DFT results

Task: estimate the PBEsol result for BiCoZr (F-43m) (+0.75% uniaxial strain along [110]).
Answer: calculated band gap 1.0 eV